Calculated properties

Formula & Symmetry & System & Theory & Remark & Result \\
\hline
mercuric sulfide (HgS) & P6₃/mmc & - & r2SCAN & - & density of states within about 0.2 eV of the Fermi level 0.179 states/eV per atom; mean Fermi velocity 4.095 10⁵ m/s; energy relative to the P63mc (form 1) structure 231.5 meV/atom \\
HfNbCSi & R3m & - & PBE & - & density of states within about 0.2 eV of the Fermi level 0.702 states/eV per atom; mean Fermi velocity 3.421 10⁵ m/s \\
Pd₃Au₃Sn₂ & Amm2 & - & WC & - & density of states within about 0.2 eV of the Fermi level 0.456 states/eV per atom \\
Nb6CN2 & P-3m1 & - & r2SCAN & doubtful: the average over energy may be far from the value at the Fermi level itself, and can even change the other way & density of states within about 0.2 eV of the Fermi level 0.414 states/eV per atom \\
MoGeSi & I4mm & biaxial ε∥ = -0.75%, (001) plane & PBEsol & - & density of states within about 0.2 eV of the Fermi level 0.133 states/eV per atom; energy relative to the unstrained cell 2.356 meV/atom; mean in-plane stress, positive in tension -3.497 GPa \\
CrMoO6 & P4/mmm & - & PBE & - & density of states within about 0.2 eV of the Fermi level 0.515 states/eV per atom \\
HfTiW₂Mo₂ & Imm2 & biaxial ε∥ = -1%, (001) plane & AM05 & - & density of states within about 0.2 eV of the Fermi level 0.485 states/eV per atom \\
NbW2CN2 & Cm & +1.5% biaxial strain in the (001) plane, other dimensions held & r2SCAN & - & density of states within about 0.2 eV of the Fermi level 0.296 states/eV per atom \\
CdCuZnTe3 & Imm2 & - & PBEsol & - & density of states within about 0.2 eV of the Fermi level 0.435 states/eV per atom \\
HfTaNb₂Si₄ & Pmmm & under 10 GPa & PW91 & - & density of states within about 0.2 eV of the Fermi level 0.457 states/eV per atom \\
PdNi₃Ge₂Si₂ & Pm & biaxially strained by +2.4% in the (100) plane, cell otherwise fixed & PBEsol & - & density of states within about 0.2 eV of the Fermi level 0.312 states/eV per atom; mean in-plane stress, positive in tension 7.572 GPa \\
LuTe3 & - & sheet & r2SCAN+SOC & - & density of states within about 0.2 eV of the Fermi level 0.306 states/eV per atom \\
Si₄C₃Ge & Amm2 & +2.4% [010] uniaxial strain, lateral dimensions fixed & AM05 & - & density of states within about 0.2 eV of the Fermi level 0.104 states/eV per atom \\
Ti₃HfCP₃ & R3m & - & PBE & - & density of states within about 0.2 eV of the Fermi level 0.481 states/eV per atom \\
CaAu₅ & P6/mmm & cell parameters taken from BaAu₅ & PBEsol & doubtful & density of states within about 0.2 eV of the Fermi level 0.393 states/eV per atom \\
B20 nickel monosilicide & P2₁3 & - & revPBE & - & density of states within about 0.2 eV of the Fermi level 0.344 states/eV per atom \\